BaCa2S3 in Immm
functional: PBEsol
lowest optical phonon at the zone centre (negative if imaginary): -64.18 cm⁻¹

W2AgRh in Pmm2, orthorhombic
functional: PET-OMat-S (machine-learned potential)
lowest optical phonon at the zone centre (negative if imaginary): 57.52 cm⁻¹